Computed values

HSE06 ΔSCF on r²SCAN+rVV10 geometries gives an O atom (in a molecule with no bond to the surface; bonded to H and C; accepting 2 H bonds from O, donating an H bond to O) of intact adsorbed BuOH on α-cristobalite SiO2(101) surface with 4.9 single silanol groups per nm² (adsorbed at a surface density of 0.61 × 10¹⁴ per cm²) (remark: not checked against measurements) a core-level O 1s binding-energy shift (relative to O bonded to H and C in gaseous BuOH) of 0.13 eV.
harmonic transition-state theory on optB88-vdW//rev-vdW-DF2 gives the reaction Si(CH3)(N(C(CH3)(NCH(CH3)2))(CH(CH3)2))* → SiN(C(CH3)(NCH(CH3)2))(CH(CH3)2)* + CH3* on Cu(111) (remark: the same calculation in rev-vdW-DF2 missed its lab check on barriers) a log10 of the forward rate constant in s⁻¹ (200 °C) of -1.0, a log10 of the forward rate constant in s⁻¹ (300 °C) of 1.4, a log10 of the forward rate constant in s⁻¹ (400 °C) of 3.1 and a log10 of the backward rate constant in s⁻¹ (300 °C, per site at unit coverages) of 8.1.